Q: What does HSE06 give for Ag3In2GaTe6 in C2 (remark: doubtful: it includes the strain energy of another functional's geometry)?
A: The E_mix (ref. AgGaTe₂ and AgInTe₂, both P4̄m2) is -0.759 meV per atom.